Simulation summary

crystal & symmetry & case & theory & remark & result \\
\hline
Nb3MoC2N2 & Pmm2, #25 & - & r²SCAN & - & N(E) within ~0.2 eV of EF 0.418 states/eV per atom \\
BaLaSn2O6 & Fm-3m & - & LDA (VWN) & doubtful: the average over energy may be far from the value at the Fermi level itself, and can even change the other way & N(E) within ~0.2 eV of EF 1.822 states/eV per atom \\
NbCoAg & P63/mmc, #194 & - & r²SCAN & - & N(E) within ~0.2 eV of EF 0.922 states/eV per atom; spin polarisation of the electronic states near the Fermi level -36.24 %; maximum spin magnetic moment on a single atom 1.741 μ_B \\
In4BSb5 & Imm2, #44 & +1% biaxial (001) strain at constant perpendicular cell length & r²SCAN & - & N(E) within ~0.2 eV of EF 0.032 states/eV per atom; E(ε) − E(0) 2.081 meV/atom; ⟨σ∥⟩ (tension positive) 1.043 GPa \\
MgNiPtZn & F-43m, #216 & cell parameters taken from MgIrPtZn & rMS-RPBEl & doubtful: the cells may be in different spin or electronic states, so their differences needn't come from the stated change & N(E) within ~0.2 eV of EF 0.354 states/eV per atom; mean Fermi speed 6.504 10⁵ m/s \\
L10 VRh & - & - & DFT-LDA & - & N(E) within ~0.2 eV of EF 1.057 states/eV per atom; mean Fermi speed 4.576 10⁵ m/s \\
TlNiF6 & R-3, #148 & - & r²SCAN & - & N(E) within ~0.2 eV of EF 0.361 states/eV per atom; spin polarisation of the electronic states near the Fermi level 100 %; maximum spin magnetic moment on a single atom 0.943 μ_B \\
Si3Al5 & Cmmm, #65 & - & DFT-LDA & doubtful & N(E) within ~0.2 eV of EF 0.380 states/eV per atom \\
CdAl3N & Pm-3m, #221 & cell parameters taken from CdSc3N & TM & - & N(E) within ~0.2 eV of EF 0.531 states/eV per atom \\
PtAlF6 & C2/m, #12 & - & DFT-LDA & doubtful: the average over energy may be far from the value at the Fermi level itself, and can even change the other way & N(E) within ~0.2 eV of EF 0.680 states/eV per atom \\
LaLiBi2 & P4/nmm & on the lattice of LaPdBi2 & r2SCAN+SOC & - & N(E) within ~0.2 eV of EF 0.304 states/eV per atom \\
SnReS4 & R3m & - & vdW-DF3-opt1 & - & N(E) within ~0.2 eV of EF 0.396 states/eV per atom \\
NiPt2 & I4/mmm, #139 & - & HSE & - & N(E) within ~0.2 eV of EF 0.360 states/eV per atom; spin polarisation of the electronic states near the Fermi level -20.29 %; maximum spin magnetic moment on a single atom 1.357 μ_B \\
ZrAl3-type Pd3In & - & biaxial ε∥ = -2%, (100) plane & OFR2 & doubtful: the average over energy may be far from the value at the Fermi level itself, and can even change the other way & N(E) within ~0.2 eV of EF 0.383 states/eV per atom \\
FeTaF6 & Fm-3m, #225 & - & LDA+U & - & N(E) within ~0.2 eV of EF 0.594 states/eV per atom; spin polarisation of the electronic states near the Fermi level -99.97 %; maximum spin magnetic moment on a single atom 3.614 μ_B \\
Y2ScAg3 & P4/mmm, #123 & - & HSE & - & N(E) within ~0.2 eV of EF 0.544 states/eV per atom \\
NiCu3 & Pmmm, #47 & - & AM05 & - & N(E) within ~0.2 eV of EF 0.540 states/eV per atom; mean Fermi speed 4.516 10⁵ m/s; energy relative to the I4/mmm phase 1.35 meV/atom \\
A15 V3Sn & Pm-3n, #223 & -0.5% [110] uniaxial strain & GGA-PBEsol & - & N(E) within ~0.2 eV of EF 1.594 states/eV per atom; E(ε) − E(0) -0.127 meV/atom; uniaxial stress σ (positive in tension) 0.167 GPa \\
PrIrPt & Imma, #74 & - & HSE & - & N(E) within ~0.2 eV of EF 0.526 states/eV per atom; spin polarisation of the electronic states near the Fermi level 2.00 %; maximum spin magnetic moment on a single atom 2.044 μ_B \\
ZrCoNi4 & F-43m, #216 & at p = 2.5 GPa & r2SCAN+rVV10 & - & N(E) within ~0.2 eV of EF 0.637 states/eV per atom; spin polarisation of the electronic states near the Fermi level -45.21 %; maximum spin magnetic moment on a single atom 1.829 μ_B \\
1T-silicon ditelluride & - & +2.4% biaxial (0001) strain at constant perpendicular cell length & rVV10 & - & N(E) within ~0.2 eV of EF 0.586 states/eV per atom; mean Fermi speed 4.144 10⁵ m/s; E(ε) − E(0) 11.80 meV/atom; ⟨σ∥⟩ (tension positive) 2.515 GPa \\
Pt6InSi & P4/mmm, #123 & - & DFT-LDA & - & N(E) within ~0.2 eV of EF 0.521 states/eV per atom \\
silver gallium telluride (AgGaTe2) & P3m1, #156 & - & revTPSS & - & N(E) within ~0.2 eV of EF 0.678 states/eV per atom \\
Y2Ni2GeSi & P-6m2, #187 & cell parameters taken from La2Ni2GeSi & HSE & - & N(E) within ~0.2 eV of EF 0.536 states/eV per atom \\